DFT results

Crystal	Symmetry	Case	Functional	Remark	Result	measured
AlGa2N3	P3m1	C_N defect (site 1 of 6), 16.7% C	LDA	doubtful	total spin moment per cell 0.210 μ_B; highest spin moment of any atom 0.115 μ_B	-
MgAg2	Immm	-	LDA	-	unit-cell parameter a 3.041 angstrom; unit-cell parameter b 3.756 angstrom; cell parameter along the c axis 8.716 angstrom; crystallographic density Dx 8.008 g/cc; average nearest-neighbor distance 2.817 angstrom; minimum atomic pair distance r_min 2.817 angstrom	-
GaP	P3m1	-	HSE06	-	calculated widest band gap in the vicinity of the Fermi level 2.190 eV; calculated energy gap between occupied and unoccupied states 2.190 eV	GaP (sphalerite): band gap 2.3 eV
WV(100) surface	Cmmm	7.7 Å film	PBE	-	average nearest-neighbor distance 2.572 angstrom; geometric slab thickness excluding atomic radii 5.888 angstrom; minimum atomic pair distance r_min 2.541 angstrom	-
alpha-cristobalite SiO2(001) surface	-	5.3 Å film	HSE06	-	ionization potential 9.14 eV	SiO2 (amorphous): ionisation energy 9.4 eV
Al2MnO4 spinel	-	Fe_Mn defect, 1 in 8	r2SCAN	-	unit-cell parameter a 8.182 angstrom; average distance from the dopant site to its 4 nearest neighbors 1.980 angstrom; relative change in volume per atom -0.252 %	-
TaGe2	P6222	(0001) surface, 11.2 Å film	PBEsol	doubtful: the cell's symmetry or starting geometry may have kept it from a lower structure	D(E) averaged from about 0.2 eV below to about 0.2 eV above EF 0.707 states/eV per atom	-
SnGeN2(010) surface	Ima2	7.8 Å film	HSE06	-	ionization potential 5.07 eV	-
NbVC2(110) surface	P4/mmm	4.4 Å film	PBEsol	-	D(E) averaged from about 0.2 eV below to about 0.2 eV above EF 0.490 states/eV per atom	-
Pd4SiGe3	Pm	-	PET-MAD-S 1.6 (machine-learned potential)	-	average volume per atom 15.9 Å3/atom	-
WNb2CN2(010) surface	Amm2	5.9 Å film	PBE	-	D(E) averaged from about 0.2 eV below to about 0.2 eV above EF 0.519 states/eV per atom	-
BiTaNa2O6	P4/mmm	-	PBE	-	average volume per atom 13.6 Å3/atom	-